Sr₂Rh₃Sn (space group R3̄m) / r2SCAN meta-GGA / CIELAB lightness L* 81 / CIELAB a* (+ red, − green) -1 / CIELAB b* 7 / colour coordinate C* (CIELAB) 7
Pd₂Au₆Sn (space group P4₂/mnm) / r2SCAN meta-GGA / CIELAB lightness L* 80 / CIELAB a* (+ red, − green) 4 / CIELAB b* 7 / colour coordinate C* (CIELAB) 9
Mg4Pd3Ga (space group P4/mmm) / r2SCAN meta-GGA / CIELAB lightness L* 89 / CIELAB a* (+ red, − green) -3 / CIELAB b* 9 / colour coordinate C* (CIELAB) 9
Nb5Si2P (space group I4/mcm) / r2SCAN meta-GGA / CIELAB lightness L* 77 / CIELAB a* (+ red, − green) 1 / CIELAB b* 3 / colour coordinate C* (CIELAB) 3
LaCoAl (space group P2₁/c) / r2SCAN meta-GGA / CIELAB lightness L* 75 / CIELAB a* (+ red, − green) 0.00 / CIELAB b* 1 / colour coordinate C* (CIELAB) 1
Cu₂PSe₃ (space group Imm2) / r2SCAN meta-GGA / CIELAB lightness L* 65 / CIELAB a* (+ red, − green) 3 / CIELAB b* 2 / colour coordinate C* (CIELAB) 4
MoRh₂B₄ (space group Immm) / r2SCAN meta-GGA / CIELAB lightness L* 79 / CIELAB a* (+ red, − green) -1 / CIELAB b* 1 / colour coordinate C* (CIELAB) 2
CuAu₅Al₄ (space group Immm) / r2SCAN meta-GGA / CIELAB lightness L* 85 / CIELAB a* (+ red, − green) -1 / CIELAB b* 2 / colour coordinate C* (CIELAB) 2
Y₃Mg₃RhCuAl (space group P6̄) / r2SCAN meta-GGA / CIELAB lightness L* 82 / CIELAB a* (+ red, − green) 0.00 / CIELAB b* 4 / colour coordinate C* (CIELAB) 4
Ti₂ReOs (space group Fm3̄m) / r2SCAN meta-GGA / CIELAB lightness L* 78 / CIELAB a* (+ red, − green) 1 / CIELAB b* 2 / colour coordinate C* (CIELAB) 3
CaMnB₄ (space group Cmmm) / r2SCAN meta-GGA / CIELAB lightness L* 76 / CIELAB a* (+ red, − green) -2 / CIELAB b* 5 / colour coordinate C* (CIELAB) 6
Sc₆Se₂S₃ (space group C2/m) / r2SCAN meta-GGA / CIELAB lightness L* 81 / CIELAB a* (+ red, − green) -3 / CIELAB b* 9 / colour coordinate C* (CIELAB) 10
Y₄MgGa₃ (space group P4/mmm) / r2SCAN meta-GGA / CIELAB lightness L* 81 / CIELAB a* (+ red, − green) 0.00 / CIELAB b* 2 / colour coordinate C* (CIELAB) 2
FeRh₄PdGa₂ (space group P4/mmm) / r2SCAN meta-GGA / CIELAB lightness L* 81 / CIELAB a* (+ red, − green) -1 / CIELAB b* 0.00 / colour coordinate C* (CIELAB) 1
LaCuAl₂Si (space group I4mm) / r2SCAN meta-GGA / CIELAB lightness L* 78 / CIELAB a* (+ red, − green) -1 / CIELAB b* -3 / colour coordinate C* (CIELAB) 3
Y₃Ni₂Al₆ (space group Im3̄m) / r2SCAN meta-GGA / CIELAB lightness L* 78 / CIELAB a* (+ red, − green) 4 / CIELAB b* -5 / colour coordinate C* (CIELAB) 6
HfZr3N (space group Cm) / r2SCAN meta-GGA / CIELAB lightness L* 79 / CIELAB a* (+ red, − green) 0.00 / CIELAB b* 0.00 / colour coordinate C* (CIELAB) 0.00
Ni2InP (space group Pmmn) / r2SCAN meta-GGA / CIELAB lightness L* 79 / CIELAB a* (+ red, − green) -2 / CIELAB b* 5 / colour coordinate C* (CIELAB) 5
Pd15Sn4Bi (space group P4/mmm) / r2SCAN meta-GGA / CIELAB lightness L* 85 / CIELAB a* (+ red, − green) -1 / CIELAB b* 2 / colour coordinate C* (CIELAB) 2
CaPdCd (space group Pnma) / r2SCAN meta-GGA / CIELAB lightness L* 84 / CIELAB a* (+ red, − green) -1 / CIELAB b* 11 / colour coordinate C* (CIELAB) 11
Mn₂N (space group P4₂/mnm) / r2SCAN meta-GGA / CIELAB lightness L* 74 / CIELAB a* (+ red, − green) 1 / CIELAB b* 4 / colour coordinate C* (CIELAB) 5
Ag₃NpF₈ (space group I4/mmm) / r2SCAN+U / CIELAB lightness L* 28 / CIELAB a* (+ red, − green) 1 / CIELAB b* -6 / colour coordinate C* (CIELAB) 6
Nb₈Ni₂PdSb₄ (space group I4̄2m) / r2SCAN meta-GGA / CIELAB lightness L* 78 / CIELAB a* (+ red, − green) -1 / CIELAB b* 1 / colour coordinate C* (CIELAB) 1
TiNb₂P (space group Cmcm) / r2SCAN meta-GGA / CIELAB lightness L* 79 / CIELAB a* (+ red, − green) -1 / CIELAB b* 3 / colour coordinate C* (CIELAB) 3
Ho2Ni3Si5 (space group Ibam) / r2SCAN meta-GGA / CIELAB lightness L* 75 / CIELAB a* (+ red, − green) 0.00 / CIELAB b* 0.00 / colour coordinate C* (CIELAB) 0.00
SrCu₆Zn₆ (space group Immm) / r2SCAN meta-GGA / CIELAB lightness L* 89 / CIELAB a* (+ red, − green) 1 / CIELAB b* 6 / colour coordinate C* (CIELAB) 6
Ca₂Pt₂Sb (space group C2/c) / r2SCAN meta-GGA / CIELAB lightness L* 73 / CIELAB a* (+ red, − green) -1 / CIELAB b* 1 / colour coordinate C* (CIELAB) 1
BaAg₂ (space group P6/mmm) / r2SCAN meta-GGA / CIELAB lightness L* 81 / CIELAB a* (+ red, − green) -3 / CIELAB b* 6 / colour coordinate C* (CIELAB) 6
Au₅GeBi (space group P4/mmm) / r2SCAN meta-GGA / CIELAB lightness L* 84 / CIELAB a* (+ red, − green) -1 / CIELAB b* 2 / colour coordinate C* (CIELAB) 2
LaPt₂In₃ (space group P6/mmm) / r2SCAN meta-GGA / CIELAB lightness L* 76 / CIELAB a* (+ red, − green) 7 / CIELAB b* 9 / colour coordinate C* (CIELAB) 12
TaRh6Pt5 (space group Cmmm) / r2SCAN meta-GGA / CIELAB lightness L* 86 / CIELAB a* (+ red, − green) 2 / CIELAB b* 1 / colour coordinate C* (CIELAB) 3
Y6As2PS3 (space group C2/m) / r2SCAN meta-GGA / CIELAB lightness L* 46 / CIELAB a* (+ red, − green) -9 / CIELAB b* -18 / colour coordinate C* (CIELAB) 20